Simulation summary

Crystal, System, Method, Remark, "Change in apparent activation energy relative to the clean surface, both measured from the gas phase [eV]"
the reaction Mo(CO)6* → Mo(CO)5* + CO* on Si-terminated tetragonal MoSi2(112) precovered with 6.1 Cl per nm², 1.65 nm² cell, RPBE//rev-vdW-DF2, the surface itself rearranges; the search may have missed a lower arrangement of the layer; may include a further rebuilding of the surface; it binds differently on the clean surface, 0.16
Langmuir–Hinshelwood step IrF6* + B* → IrF5* + BF* on the (111) surface of Ir precovered with 21.3 B per nm², 1.03 nm² cell, optB88-vdW//rev-vdW-DF2, "the same calculation in rev-vdW-DF2 missed its lab check on clean surfaces' barriers; the surface itself rearranges; the search may have missed a lower arrangement of the layer; the clean surface's value is doubtful; the barrier may be too low, as DFT didn't follow the whole path; only an estimate, as no saddle converged; it binds differently on the clean surface", -1.37
SiH3Cl* → SiH2Cl* + H* step on Si-terminated TaSi2(10-12) at a N(CH3)2 precoverage of 3.9 nm⁻², 1.53 nm² cell, RPBE//rev-vdW-DF2, "the saddle has no imaginary mode on a rigid slab; the layer rearranges into a higher form than its reference, and a lower one may exist; it binds differently on the clean surface", 0.98
"Ni(CO)4* → Ni(CO)3* + CO* on the (110) face of NiAl, Al/Ni-terminated, with 3.2 CH3 nm⁻² preadsorbed", 0.94 nm² cell, rev-vdW-DF2, this method missed its lab check on clean surfaces' barriers; the clean surface was searched harder than the layer; the clean surface's value is doubtful, -0.04